Computed values

Compound & Space group & System & Theory & Remark & Result \\
\hline
Bi$_{3}$GeSe$_{6}$ & No. 146 & - & rev-vdW-DF2 & - & V/N 29.4 Å^3/atom \\
CrHgO$_{6}$Te & No. 149 & - & r²SCAN & - & net magnetic moment μ 0.22 μB/atom \\
HfO$_{4}$V & No. 12 & - & HSE06, on the structure from r²SCAN+U, of the electrons alone, at long wavelengths & - & birefringence Δn 0.100; index of refraction 2.044 \\
InGaAsP & R3m & - & r²SCAN & - & formation energy per atom -0.37 eV atom⁻¹ \\
ThHg6 & P4/mmm & (101) surface & r²SCAN & - & γ$_{surf}$ 0.66 J/m^2 \\
In$_{7}$Y & No. 225 & - & isotropic Eliashberg theory in r²SCAN & - & r2SCAN superconducting transition temperature from isotropic Eliashberg theory including any spin-orbit correction 3.1 K \\
AgBa$_{6}$Cu & No. 163 & - & r²SCAN & - & V/N 54.0 Å^3/atom \\
O$_{11}$SrTa$_{4}$ & No. 182 & - & G₀W₀@r²SCAN & - & offset of the lowest direct bandgap above the fundamental bandgap in one-shot GW before excitonic corrections 0.12 eV \\
pyrochlore samarium stannate & - & temperature: 300 & r²SCAN & - & lattice thermal conductivity along the c axis at 300 K (BTE, r2SCAN) 5.08 W/m-K \\
Mg$_{3}$O$_{6}$W & No. 148 & - & HSE & - & computed E$_{g}$^dir 4.91 eV; computed band gap with SOC 4.74 eV \\
Li$_{2}$ZnGeO$_{4}$ (lithium zinc orthogermanate) & No. 7 & - & r²SCAN, of the electrons alone, at long wavelengths & - & birefringence Δn 0.031; index of refraction 1.761 \\
Se$_{7}$Sn$_{5}$ & No. 11 & - & HSE & - & computed band gap E$_{g}$ 0.73 eV \\
Co$_{3}$Ga$_{4}$Mn & No. 8 & - & r²SCAN & - & density ρ 8.28 g/cm³; signed distance to the hull of all other phases (positive above) 101 meV per atom; cohesive energy (E$_{coh}$) 3.71 eV atom⁻¹; N(E$_{F}$) 0.34 per eV per atom \\
GeLaSe$_{3}$ & No. 14 & - & r²SCAN+rVV10 & - & computed band gap E$_{g}$ 1.78 eV \\
perovskite gadolinium orthochromite & - & - & r²SCAN+U & the magnetic order is undecided & net magnetic moment μ 0.00 μB/atom \\
O$_{8}$SrV$_{3}$ & No. 15 & - & r²SCAN+U & - & bulk modulus 67 GPa \\